At the DFT (r2SCAN) level, a Ga2S3 monolayer in the α-In2Se3 structural family (in a form with sixfold metals and the middle anion moved along a lattice vector, on its own relaxed lattice) (remark: not checked against measurements) shows an energy difference ΔE with respect to the polar phase of 62.06 meV per 5-atom cell.

At the r2SCAN+rVV10 level, an In2S3 monolayer in the α-In2Se3 structural family (at +4% biaxial strain, in a form that is polar, but stacked as AbBaC, on the polar form's lattice) (remark: not checked against measurements) shows an energy difference ΔE with respect to the polar phase of 2.99 meV per 5-atom cell.

According to DFT (LDA), 2D In2Se3 (monolayer, structure type α-In2Se3) (at +2% biaxial strain, in a form with sixfold metals and the middle anion centred (AbCaB), on the polar form's lattice) (remark: not checked against measurements) has an energy difference ΔE with respect to the polar phase of 122.34 meV per 5-atom cell.